First-principles data

r²SCAN predicts that Ag$_3$RhF$_8$ [C222] has a net magnetic moment μ of 0.00 μ_B/atom.